{"compound": "Mg substituting for Sc at the Σ5 (210)[001] symmetric tilt grain boundary in L12 Al3Sc", "system": "0.89 solute atoms per nm²", "method": "LAK + Landauer transport", "remark": "the same calculation in r2SCAN missed its lab check on pure metals' clean boundaries; may not be converged", "specific resistance added to the clean boundary's [fΩ m²]": 0.25, "specific resistance [fΩ m²]": 1.81, "mean electron reflection probability [%]": 51.0, "Landauer conductance per area [×10¹⁵ S/m²]": 0.2814}
{"compound": "Cu-decorated Σ7(321)/[-111] STGB in fcc-Al", "system": "substitutional solute on the Al site, 3.35 atoms nm⁻²", "method": "r²SCAN + Landauer transport", "remark": "this method missed its lab check on pure metals' clean boundaries; may not be converged", "specific resistance added to the clean boundary's [fΩ m²]": 0.051, "specific resistance [fΩ m²]": 0.426, "mean electron reflection probability [%]": 37.3, "Landauer conductance per area [×10¹⁵ S/m²]": 0.8761}
{"compound": "O at the Σ3 (112)[1-10] symmetric tilt grain boundary (coherent twin) in bcc Mo", "system": "interstitial, 1.37 solute atoms per nm²", "method": "PBEsol + Landauer transport", "remark": "the same calculation in r2SCAN missed its lab check on pure metals' clean boundaries; may not be converged", "specific resistance added to the clean boundary's [fΩ m²]": 0.078, "specific resistance [fΩ m²]": 0.726, "mean electron reflection probability [%]": 47.4, "Landauer conductance per area [×10¹⁵ S/m²]": 0.6526}
{"compound": "aluminum at the Σ5 [001](310) symmetrical tilt grain boundary in fcc iridium", "system": "substitutional solute on the Ir site, 1.07 atoms nm⁻²", "method": "PBEsol+SOC + Landauer transport", "remark": "the same calculation in r2SCAN missed its lab check on pure metals' clean boundaries; may not be converged", "specific resistance added to the clean boundary's [fΩ m²]": 0.029, "specific resistance [fΩ m²]": 0.855, "mean electron reflection probability [%]": 62.5, "Landauer conductance per area [×10¹⁵ S/m²]": 0.7316}
{"compound": "interstitial B at the Σ7 (321)[-111] symmetric tilt grain boundary in CsCl-type RuAl", "system": "boundary loaded with 1.0 solute atoms per nm²", "method": "PBEsol + Landauer transport", "remark": "the same calculation in r2SCAN missed its lab check on pure metals' clean boundaries; may not be converged", "specific resistance added to the clean boundary's [fΩ m²]": 0.020, "specific resistance [fΩ m²]": 1.09, "mean electron reflection probability [%]": 59.9, "Landauer conductance per area [×10¹⁵ S/m²]": 0.5487}
{"compound": "Co at the (11-23)[1-100] symmetric tilt grain boundary in hcp Ru", "system": "substituting for Ru, 1.21 solute atoms per nm²", "method": "PBEsol + Landauer transport", "remark": "the same calculation in r2SCAN missed its lab check on pure metals' clean boundaries; what a magnetic solute adds depends strongly on the functional; the functionals differ on the solute's moment; may not be converged", "specific resistance added to the clean boundary's [fΩ m²]": -0.011, "specific resistance [fΩ m²]": 0.637, "mean electron reflection probability [%]": 52.4, "Landauer conductance per area [×10¹⁵ S/m²]": 0.8228}
{"compound": "Mg solute at the Σ9 (221)[1-10] STGB in fcc Cu", "system": "substitutional solute on the Cu site, 5.21 atoms nm⁻²", "method": "PBEsol + Landauer transport", "remark": "the same calculation in r2SCAN missed its lab check on pure metals' clean boundaries; the solute changed the boundary's structure; may not be converged", "specific resistance added to the clean boundary's [fΩ m²]": -0.079, "specific resistance [fΩ m²]": 0.167, "mean electron reflection probability [%]": 16.0, "Landauer conductance per area [×10¹⁵ S/m²]": 0.9576}
{"compound": "C-doped Σ7 (321)[-111] symmetric tilt grain boundary of bcc W", "system": "interstitial occupancy, solute areal density of 1.06×10¹⁴ cm⁻²", "method": "PBEsol + Landauer transport", "remark": "the same calculation in r2SCAN missed its lab check on pure metals' clean boundaries; may not be converged", "specific resistance added to the clean boundary's [fΩ m²]": 0, "specific resistance [fΩ m²]": 1.10, "mean electron reflection probability [%]": 50.1, "Landauer conductance per area [×10¹⁵ S/m²]": 0.4556}
{"compound": "P substituting for Al at the (101)[010] symmetric tilt grain boundary in θ-CuAl2", "system": "1.08 solute atoms per nm²", "method": "LAK + Landauer transport", "remark": "the same calculation in r2SCAN missed its lab check on pure metals' clean boundaries; a lower structure of the clean boundary exists; may not be converged", "specific resistance added to the clean boundary's [fΩ m²]": 0.116, "specific resistance [fΩ m²]": 0.793, "mean electron reflection probability [%]": 43.2, "Landauer conductance per area [×10¹⁵ S/m²]": 0.5444}
{"compound": "interstitially H-doped (113) twin boundary of C54-TiSi2", "system": "1.4 solute atoms per nm², with a the shortest axis and c the longest", "method": "LAK + Landauer transport", "remark": "the same calculation in r2SCAN missed its lab check on pure metals' clean boundaries; may not be converged", "specific resistance added to the clean boundary's [fΩ m²]": 0.070, "specific resistance [fΩ m²]": 1.73, "mean electron reflection probability [%]": 51.1, "Landauer conductance per area [×10¹⁵ S/m²]": 0.2957}
{"compound": "substitutional Ta on Ni sites at the Σ3 (112)[1-10] STGB in CsCl-structured NiAl", "system": "boundary loaded with 1.24 solute atoms per nm²", "method": "LAK + Landauer transport", "remark": "the same calculation in r2SCAN missed its lab check on pure metals' clean boundaries; may not be converged", "specific resistance added to the clean boundary's [fΩ m²]": 0.347, "specific resistance [fΩ m²]": 0.654, "mean electron reflection probability [%]": 40.6, "Landauer conductance per area [×10¹⁵ S/m²]": 0.6208}
{"compound": "interstitial F at the Σ3 (112)[1-10] symmetric tilt grain boundary in fluorite CoSi2", "system": "boundary loaded with 2.89 solute atoms per nm²", "method": "r²SCAN + Landauer transport", "remark": "this method missed its lab check on pure metals' clean boundaries; may not be converged", "specific resistance added to the clean boundary's [fΩ m²]": 1.18, "specific resistance [fΩ m²]": 2.89, "mean electron reflection probability [%]": 70.1, "Landauer conductance per area [×10¹⁵ S/m²]": 0.2427}